Computed values

Cu2GaAlSe4 (space group I-4) by r2SCAN -> volume 21.7 Å³/atom